HSE06 at r2SCAN's lattice gives a pair made of substitutional Al on the Ga site and the N self-interstitial in wurtzite GaN (q = +1, point group Cs) a N-N bond distance at the defect site of 1.258 angstrom and a mean Al–N distance (defect Al to 4 N neighbours) of 1.871 angstrom.